[r²SCAN] TiNbZn₄ [F-43m]: a = 7.063 angstrom
[GGA-PBEsol] UPd2Si2 [Fmmm], Cd substituting for Pd, 1 in 12: a = 5.684 angstrom, unit-cell parameter b = 5.675 angstrom, c = 10.30 angstrom, average of the 4 shortest interatomic distances from the doping site = 2.575 angstrom, volume change per atom = 1.375 %
[r²SCAN] Ti2CrZn [P4/mmm]: a = 3.085 angstrom, c = 6.141 angstrom, density = 6.053 g cm⁻³, average nearest-neighbour interatomic distance = 2.631 angstrom, minimum interatomic distance = 2.592 angstrom
[GGA-PBEsol] LaYO₂, (11-20)-cut slab, thickness t ≈ 13 Å (ordered-cell indices): a = 6.612 angstrom, unit-cell parameter b = 6.810 angstrom, average nearest-neighbour interatomic distance = 2.205 angstrom, z_max − z_min of the atomic positions = 11.24 angstrom
[r²SCAN] Mg₇In₂ [P-31m]: a = 5.522 angstrom, c = 7.745 angstrom
[r2SCAN+rVV10] 4Hb-TaSe2 [P63/mmc], Ni substituting for Ta (site 2 of 2), 1 in 12: a = 3.469 angstrom, c = 25.34 angstrom, average of the 6 shortest interatomic distances from the doping site = 2.579 angstrom, volume change per atom = 0.212 %
[r²SCAN] Zr₆RhAl₂ [P-62m], mercury-on-aluminum substitution (HgAl), 1 of 6 replaced: a = 8.022 angstrom, c = 3.362 angstrom, average of the 11 shortest interatomic distances from the doping site = 3.097 angstrom, volume change per atom = 0.602 %
[r²SCAN] MgSn₂HgTe₄ [P2/m]: a = 7.607 angstrom, unit-cell parameter b = 4.361 angstrom, c = 7.716 angstrom